Calculated properties

When an ordered alloy with Sc on 1 of 16 Cu sites in Cu (space group Fm$\bar{3}$m, no. 225) (Cu$_{15}$Sc (neutral, Im-3m), loaded in tension along [110] with the transverse and shear stresses relaxed) is calculated with r2SCAN (remark: not checked against measurements; earlier instabilities weren't tested), the ideal tensile strength (first maximum of the true stress) is 4.01 GPa, the nominal tensile strain at the stress maximum is 6.2 % and the Δσ$_{ideal}$/σ$_{ideal}$(pure host) is -26.1 %.